SrLaAgIn (space group F-43m) by vdW-DF -> near-Fermi-level density of states (DOS, window half-width ≈ 0.2 eV) 0.753 states/eV per atom, mean Fermi velocity ⟨v_F⟩ 4.045 10⁵ m/s
ZrCuGa (space group P-6m2), (11-20) face, film 8.3 angstroms in thickness by DFT-PBEsol (remark: doubtful: the cells may differ in a second way, such as a distortion that only some of them made, so their differences needn't come from the stated change) -> surface energy σ 2.08 J m-2
Pt2Ni3Cu (space group P4/mmm) by EAM (force field) -> elastic stiffness coefficient c44 90.31 GPa, Voigt-Reuss-Hill Poisson ratio ν_VRH 0.356, isotropic aggregate V_P 4.182 km s⁻¹, polycrystalline shear wave velocity 1.978 km s⁻¹, Debye temperature from elastic wave velocities 288.6 K
YZrZn2 (space group Fm-3m) by DFT-r2SCAN -> cell parameter a 6.880 angstrom, calculated density 6.342 g/cm³, average nearest-neighbour interatomic distance 2.979 angstrom, min. internuclear distance 2.979 angstrom
Ga3Al5As4Sb4 (space group R3m), S_Sb defect (site 4 of 4), 1 out of 12 by DFT-HSE06 -> calculated widest DOS gap near the Fermi level E_F 0.552 eV, calculated energy of the lowest unoccupied state relative to the highest occupied state 0.000 eV
Sr3InO (space group Pm-3m), V_O (q = 0) defect, supercell of 40 atoms by SG4 -> near-Fermi-level density of states (DOS, window half-width ≈ 0.4 eV) 0.685 states/eV per atom
CsLaTe2 (space group R3m) by PBE0 -> calculated widest DOS gap near the Fermi level E_F 3.185 eV, calculated energy of the lowest unoccupied state relative to the highest occupied state 3.185 eV
In2Ga2Al2PN5 (space group C2) by PET-OMat-S (machine-learned potential) -> V/N 14.0 Å^3/atom